- reaction SiH(CH3)3* → SiH(CH3)2* + CH3* on Ir(111) precovered with 1.9 hfac per nm², 1.61 nm² cell, hfac: hexafluoroacetylacetonate: harmonic transition-state theory on RPBE//rev-vdW-DF2 (remark: the barrier may be too high, as the path starts above the reactants' lowest state; may be too fast, as any rise to the separated fragments isn't counted; further bonds break past the saddle) log10 of the reaction probability per collision from the gas (300 °C, if the layer doesn't block it) -32.6
- surface reaction HCHO* → HCO* + H* on the (111) face of rhodium at an initial methylcyclopentadienyl (MeCp) coverage of 1.9 nm⁻², 1.57 nm² surface supercell: harmonic transition-state theory on optB88-vdW//rev-vdW-DF2 (remark: the same calculation in rev-vdW-DF2 missed its lab check on clean surfaces' barriers; any barrier to entering the layer is left out) log10 of the reaction probability per collision from the gas (300 °C, if the layer doesn't block it) 0.0
- reaction Mo((CH3)3CN)2(N(CH3)2)2* → Mo((CH3)3CN)2(N(CH3)2)* + N(CH3)2* on Mo(110) precovered with 2.3 (CH3)3CN per nm², 1.75 nm² surface supercell: harmonic transition-state theory on RPBE//rev-vdW-DF2 (remark: may be too fast, as any rise to the separated fragments isn't counted) log10 of the reaction probability per collision from the gas (300 °C, if the layer doesn't block it) -49.2
- surface reaction SiH₃N(CH₃)₂(ads) → SiH₂N(CH₃)₂(ads) + H(ads) on Co/Si-terminated CoSi(100) initially covered with 8.5 Cl adatoms per nm², 1.17 nm² surface supercell: harmonic transition-state theory on RPBE//rev-vdW-DF2 (remark: the surface itself rearranges; the layer rearranges into a higher form than its reference, and a lower one may exist; any barrier to entering the layer is left out; may be too fast, as any rise to the separated fragments isn't counted) log10 of the reaction probability per collision from the gas (300 °C, if the layer doesn't block it) -21.1
- HCOOH* → CHOH* + O* on Ru(0001) with 1.3 chd per nm², 1.59 nm² cell, chd: 1,3-cyclohexadiene: harmonic transition-state theory on rev-vdW-DF2 (remark: this method missed its lab check on clean surfaces' barriers; the search may have missed a lower arrangement of the layer; any barrier to entering the layer is left out) log10 of the reaction probability per collision from the gas (300 °C, if the layer doesn't block it) -3.4
- chlorine transfer to the surface (MoO₂Cl₂* → MoO₂Cl* + Cl*) on Si-terminated Mo₃Si(110) with an initial Si adatom density of 8.9 nm⁻², 1.35 nm² surface supercell: harmonic transition-state theory on optB88-vdW//rev-vdW-DF2 (remark: the same calculation in rev-vdW-DF2 missed its lab check on clean surfaces' barriers; no saddle, as the path falls straight to the products; may be too fast, as any rise to the separated fragments isn't counted) log10 of the reaction probability per collision from the gas (300 °C) 0.0
- Si₂Cl₆* → 2SiCl₃* step on Si-terminated CoSi₂(111) + 16.1 Si/nm², 1.12 nm² surface supercell: harmonic transition-state theory on RPBE//rev-vdW-DF2 (remark: a lower path, on which other bonds change too, may exist; only an estimate, as no saddle converged; may be too fast, as any rise to the separated fragments isn't counted) log10 of the reaction probability per collision from the gas (300 °C) -23.9
- SiH₃Cl(ads) → SiH₃(ads) + Cl(ads) on TiSi₂(111) (C54 phase, Si termination, I precoverage 5.9 nm⁻²), 1.36 nm² surface supercell: harmonic transition-state theory on RPBE//rev-vdW-DF2 (remark: the layer has a lower arrangement that the search missed; the surface itself rearranges; the path may rise further; only an estimate, as no saddle converged) log10 of the reaction probability per collision from the gas (300 °C, if the layer doesn't block it) -17.1
- iodine transfer to the surface (NbI₅* → NbI₄* + I*) on Si-terminated NbSi₂(10-12) with an initial Si adatom density of 13.7 nm⁻², 1.53 nm² surface supercell: harmonic transition-state theory on RPBE//rev-vdW-DF2 (remark: the layer has a lower arrangement that the search missed; the barrier may be too high, as the path starts above the reactants' lowest state; no saddle was found on the path; may be too fast, as any rise to the separated fragments isn't counted) log10 of the reaction probability per collision from the gas (300 °C) -2.7
- surface reaction WOCl₄(a) → WOCl₃(a) + Cl(a) on the Si termination of tetragonal WSi₂(112) in the presence of 6.4 preadsorbed Cl atoms per nm², 1.24 nm² surface supercell: harmonic transition-state theory on RPBE//rev-vdW-DF2 (remark: the layer has a lower arrangement that the search missed; the surface itself rearranges; may include a further rebuilding of the surface; any barrier to entering the layer is left out; only an estimate, as no saddle converged; may be too fast, as any rise to the separated fragments isn't counted) log10 of the reaction probability per collision from the gas (300 °C, if the layer doesn't block it) -18.0
- elementary step TaI₅* → TaI₄* + I* on Al₃Ta(110) (Al termination) with CH₃ pre-adsorbed at 7.2 per nm², 1.4 nm² surface supercell: harmonic transition-state theory on RPBE//rev-vdW-DF2 (remark: the layer has a lower arrangement that the search missed; the layer rearranges into a higher form than its reference, and a lower one may exist; any barrier to entering the layer is left out; only an estimate, as no saddle converged; may be too fast, as any rise to the separated fragments isn't counted) log10 of the reaction probability per collision from the gas (300 °C, if the layer doesn't block it) -14.5
- the reaction RuCl2(CO)3* → RuCl(CO)3* + Cl* on Ru/Si-terminated CsCl-type RuSi(110) precovered with 4.1 I per nm², 0.97 nm² cell: harmonic transition-state theory on rev-vdW-DF2 (remark: this method missed its lab check on clean surfaces' barriers; any barrier to entering the layer is left out; may be too fast, as any rise to the separated fragments isn't counted) log10 of the reaction probability per collision from the gas (300 °C, if the layer doesn't block it) 0.0
- reaction Si2Cl6* → 2 SiCl3* on Si-terminated tetragonal MoSi2(112) precovered with 16.9 Si per nm², 1.24 nm² surface supercell: harmonic transition-state theory on RPBE//rev-vdW-DF2 (remark: the layer has a lower arrangement that the search missed; the surface itself rearranges; counts from the reactant's rearranged layer; a lower path, on which other bonds change too, may exist; DFT didn't follow the whole path; may be too fast, as any rise to the separated fragments isn't counted) log10 of the reaction probability per collision from the gas (300 °C) -18.9
- the reaction Sc(acac)3* → Sc(acac)2* + acac* on Al/Sc-terminated Al3Sc(111) precovered with 10.3 Sc per nm², 2.03 nm² cell, acac: acetylacetonate: harmonic transition-state theory on r2SCAN+rVV10//rev-vdW-DF2 (remark: the same calculation in rev-vdW-DF2 missed its lab check on clean surfaces' barriers; the saddle has no imaginary mode on a rigid slab; may be too fast, as any rise to the separated fragments isn't counted) log10 of the reaction probability per collision from the gas (300 °C) 0.0
- reaction SiH3N(CH3)2* → N(CH3)2* + SiH3* on Si-terminated MnP-type RhSi(011) (axes b < a < c) precovered with 10.1 F per nm², 1.58 nm² surface supercell: harmonic transition-state theory on rev-vdW-DF2 (remark: this method missed its lab check on clean surfaces' barriers; the layer has a lower arrangement that the search missed; the barrier may be far too high, as the path may not begin at the reactant's lowest pose; the surface itself rearranges; counts from the reactant's rearranged layer; the top may be too high, as its layer is in a higher form than the reactant's; may include a further rebuilding of the surface; any barrier to entering the layer is left out; only an estimate, as no saddle converged; may be too fast, as any rise to the separated fragments isn't counted; further bonds break past the saddle) log10 of the reaction probability per collision from the gas (300 °C, if the layer doesn't block it) -0.6
- the reaction TaBr5* → TaBr4* + Br* on Si-terminated TaSi2(10-12) precovered with 13.8 H per nm², 1.53 nm² cell: harmonic transition-state theory on optB88-vdW//rev-vdW-DF2 (remark: the same calculation in rev-vdW-DF2 missed its lab check on clean surfaces' barriers; any barrier to entering the layer is left out; may be too fast, as any rise to the separated fragments isn't counted) log10 of the reaction probability per collision from the gas (300 °C, if the layer doesn't block it) -0.8